First-principles data

## Sb_2O≡Ga• centre near the interface of Al2O3 on Ga-terminated GaSb(001), 0.2 Å into the GaSb from interface 1, the upper cation-terminated (001) face of GaSb against Al2O3, total charge 0, reaction: Ga• + H2O → Ga-OH + H
r2SCAN + harmonic transition-state theory results
remark: one path at one site in one model; more than one step, with one saddle converged; the released atom ends up bonded, not free; the products have a lower arrangement; only H's modes are counted, with one too many at the saddle; no tunnelling; not checked against measurements
kinetic isotope effect on the reverse rate, hydrogen over deuterium (at 125 °C): 1.2
kinetic isotope effect on the reverse rate, hydrogen over deuterium (at 400 °C): 1.1

## a regular Al-O bond near the interface of Al2O3 on As-terminated In0.5Ga0.5As(001), 1.0 Å into the amorphous Al2O3 from interface 1, the upper As-terminated (001) face of In0.5Ga0.5As against Al2O3, total charge 0, reaction: Al-O + HCl → Al-Cl + H-O
r2SCAN + harmonic transition-state theory results
remark: one path at one site in one model; the bonds that change differ from those named; an end point may not be fully relaxed; more than one step, with one saddle converged; only H's modes are counted; no tunnelling; not checked against measurements
kinetic isotope effect on the reverse rate, hydrogen over deuterium (at 125 °C): 4.7
kinetic isotope effect on the reverse rate, hydrogen over deuterium (at 400 °C): 2.6

## oxygen vacancy close to the interface between amorphous SiO2 and (-201) β-Ga2O3, 5.1 Å into the amorphous SiO2 from interface 1, total charge 0, reaction: Si-Si + H2 → Si-H + H-Si
r2SCAN + harmonic transition-state theory results
remark: one path at one site in one model; only H's modes are counted; no tunnelling; not checked against measurements
kinetic isotope effect on the reverse rate, hydrogen over deuterium (at 125 °C): 2.7
kinetic isotope effect on the reverse rate, hydrogen over deuterium (at 400 °C): 2.0

## a Ge dangling bond (backed by two Ge and one O) near the interface of HfO2 on Ge(001), 0.4 Å into the Ge from interface 2, the lower (001) face of Ge against HfO2, total charge 0, reaction: Ge-H + H′2 → Ge-H′ + HH′
r2SCAN + harmonic transition-state theory results
remark: one path at one site in one model; an end point may not be fully relaxed; more than one step, with one saddle converged; only H's modes are counted; no tunnelling; not checked against measurements
kinetic isotope effect on the reverse rate, hydrogen over deuterium (at 125 °C): 2.5
kinetic isotope effect on the reverse rate, hydrogen over deuterium (at 400 °C): 2.2